First-principles data

compound; space group; case; theory; result
BiTh2N2; I4/mmm; wavelength: 633, thickness: 10; DFT-PBEsol; "CIELAB yellow-blue coordinate b* -11; chroma C* 12; planar-surface αs 57 %; light transmittance τv for a 10-nm-thick layer 58 %; width of the energy window where the principal components of Re ε differ in sign 1.15 eV"
rhombohedral PdCu4Ga2; R-3m; wavelength: 800, thickness: 10; DFT-PBEsol; "CIELAB yellow-blue coordinate b* 9; chroma C* 13; planar-surface αs 26 %; visible light transmittance of a film 10 nm thick 46 %; width of the energy window where the principal components of Re ε differ in sign 0.00 eV; absolute reflectance anisotropy between polarizations at 800 nm 13 points"
orthorhombic YRhH3; Cmcm; wavelength: 633, thickness: 10; DFT-r2SCAN; "CIELAB yellow-blue coordinate b* 19; chroma C* 19; planar-surface αs 49 %; visible light transmittance of a film 10 nm thick 37 %; width of the energy window where the principal components of Re ε differ in sign 1.76 eV; absolute reflectance anisotropy between polarizations at 633 nm 31 points"
monoclinic TaW2Te6; Cm; wavelength: 633, thickness: 10; DFT-r2SCAN; "CIELAB yellow-blue coordinate b* 3; chroma C* 5; planar-surface αs 61 %; visible light transmittance of a film 10 nm thick 28 %; width of the energy window where the principal components of Re ε differ in sign 0.29 eV; absolute reflectance anisotropy between polarizations at 633 nm 4 points"
Ba2PtBi2; Immm; wavelength: 633, thickness: 10; DFT-PBEsol; "CIELAB yellow-blue coordinate b* 7; chroma C* 9; planar-surface αs 53 %; visible light transmittance of a film 10 nm thick 25 %; width of the energy window where the principal components of Re ε differ in sign 0.11 eV; absolute reflectance anisotropy between polarizations at 633 nm 13 points"
KCu4As2; R-3m; wavelength: 633, thickness: 10; r2SCAN+rVV10; "CIELAB yellow-blue coordinate b* -5; chroma C* 6; planar-surface αs 55 %; visible light transmittance of a film 10 nm thick 37 %; width of the energy window where the principal components of Re ε differ in sign 1.01 eV; absolute reflectance anisotropy between polarizations at 633 nm 3 points"
tetragonal CsMg2Bi2; I4/mmm; wavelength: 1550, thickness: 10; DFT-r2SCAN; "CIELAB yellow-blue coordinate b* -11; chroma C* 15; planar-surface αs 67 %; visible light transmittance of a film 10 nm thick 65 %; width of the energy window where the principal components of Re ε differ in sign 0.00 eV; absolute reflectance anisotropy between polarizations at 1550 nm 34 points"
MgCu2-type BaPt2; -; wavelength: 633, thickness: 10; DFT-PBEsol; "CIELAB yellow-blue coordinate b* 23; chroma C* 24; planar-surface αs 46 %; visible light transmittance of a film 10 nm thick 21 %; width of the energy window where the principal components of Re ε differ in sign 0.00 eV; absolute reflectance anisotropy between polarizations at 633 nm 0 points"
Mg2Cd; I4/mmm; wavelength: 633, thickness: 10; DFT-PBEsol; "CIELAB yellow-blue coordinate b* 0.00; chroma C* 1; planar-surface αs 10 %; visible light transmittance of a film 10 nm thick 24 %; width of the energy window where the principal components of Re ε differ in sign 0.00 eV; absolute reflectance anisotropy between polarizations at 633 nm 3 points"
Ag2I3Br4; R-3m; wavelength: 288, thickness: 10; DFT-r2SCAN; "CIELAB yellow-blue coordinate b* 1; chroma C* 5; planar-surface αs 73 %; visible light transmittance of a film 10 nm thick 38 %; width of the energy window where the principal components of Re ε differ in sign 0.37 eV; absolute reflectance anisotropy between polarizations at 288 nm 39 points"
orthorhombic LiCaAl; Pnma; wavelength: 350, thickness: 10; DFT-PBEsol; "CIELAB yellow-blue coordinate b* 4; chroma C* 4; planar-surface αs 39 %; visible light transmittance of a film 10 nm thick 21 %; width of the energy window where the principal components of Re ε differ in sign 0.00 eV; absolute reflectance anisotropy between polarizations at 350 nm 13 points"
half-Heusler MgPtSb; -; wavelength: 633, thickness: 10; DFT-PBEsol; "CIELAB yellow-blue coordinate b* -16; chroma C* 19; planar-surface αs 43 %; visible light transmittance of a film 10 nm thick 62 %; width of the energy window where the principal components of Re ε differ in sign 0.00 eV; absolute reflectance anisotropy between polarizations at 633 nm 0 points"